Computed values

crystal  symmetry  case  method  mean outward relaxation of the nearest neighbours around the defect [Å]  largest atomic shift in the host crystal [Å]
hexagonal AlBNP  P-6m2  neutral P vacancy (VP), +1.5% biaxial strain in the (0001) plane of the ordered structure, 48-atom supercell  PBE+D3(BJ)  -0.226  0.487
trigonal Mg3ICl5  P31m  neutral Mg-on-Cl antisite defect (MgCl) (site 1 of 2), simulation box of 27 atoms  r²SCAN+D3(BJ)  -0.444  0.559
monoclinic W3Mo2Si10  C2/m  neutral Mo vacancy (VMo), simulation box of 30 atoms  DFT (r2SCAN)  -0.053  0.081
trigonal InGaAs2  P3m1  neutral In vacancy (VIn) (site 3 of 3), simulation box of 36 atoms  DFT (PBEsol)  -0.440  0.501
monoclinic Al6PAs2Sb3  Pm  neutral As vacancy (VAs) (site 1 of 2), simulation box of 48 atoms  DFT (PBEsol)  -0.163  0.971
orthorhombic Mg2Cd2SeTe3  Pmmm  neutral Cd-on-Mg antisite defect (CdMg), simulation box of 32 atoms  DFT (r2SCAN)  0.039  0.072
β-Y2Si2O7  -  neutral Y vacancy (VY), simulation box of 33 atoms  DFT (PBE)  0.326  0.545
trigonal TaNbC2  P3  neutral Ta vacancy (VTa) (site 2 of 3), simulation box of 36 atoms  DFT (r2SCAN)  0.419  1.038
trigonal InAl2P2As  P3m1  neutral As-on-Al antisite defect (AsAl) (next to 3 As and 1 P), simulation box of 54 atoms  DFT (PBEsol)  0.115  0.144
fluorite-type PtGa2  Fm-3m  neutral Ga vacancy, 24-atom cell  DFT (r2SCAN)  0.061  0.065
LaMnSi  P4/nmm  neutral Mn vacancy, 24-atom cell  DFT (PBEsol)  -0.294  0.396
orthorhombic Sr2Pt5Cd5  Amm2  neutral Sr vacancy (VSr), simulation box of 36 atoms  DFT (PBEsol)  -0.079  0.731
Ta2NbRu3  P4/mmm  neutral Ta-on-Nb antisite, 24-atom cell  DFT (PBEsol)  -0.006  0.012
monoclinic Sn2GeSi3N8  C2  neutral Ge-on-Sn antisite defect (GeSn), simulation box of 28 atoms  DFT (PBE)  -0.154  0.165
hexagonal WMoS2Se2  P-6m2  neutral W-on-Se antisite defect (WSe), simulation box of 24 atoms  rev-vdW-DF2  -0.053  0.071
monoclinic Al4P3As  Pm  neutral Al vacancy (VAl) (site 8 of 8), simulation box of 32 atoms  DFT (PBEsol)  -0.141  0.370
rhombohedral ScIn2GaO6  R3  neutral In-on-Ga antisite defect (InGa), simulation box of 40 atoms  DFT (PBEsol)  0.115  0.156
tetragonal SnTe2  I4_1/amd  neutral Te vacancy (VTe), simulation box of 24 atoms  DFT (r2SCAN)  0.281  0.319
rhombohedral Rb4STe  R-3m  neutral S vacancy (VS), simulation box of 24 atoms  DFT (r2SCAN)  0.166  0.210
hexagonal KSn2AsBr2  P-6m2  neutral Br vacancy (VBr), simulation box of 24 atoms  DFT (PBEsol)  -0.147  0.442
rhombohedral In4PAs3  R3m  neutral As vacancy (VAs) (site 3 of 3), simulation box of 32 atoms  DFT (PBEsol)  -0.199  0.601
hexagonal MoSeTe  P-6m2  neutral Te-on-Se antisite defect (TeSe), simulation box of 24 atoms  rev-vdW-DF2  0.049  0.050
rhombohedral Cs2ClI  R-3m  neutral Cs vacancy (VCs), simulation box of 28 atoms  DFT-LDA  0.286  0.334
tetragonal Fe2CoMn2  I4mm  neutral Mn vacancy (VMn) (next to 4 Co and 4 Fe), simulation box of 25 atoms  DFT (PBEsol)  -0.034  0.044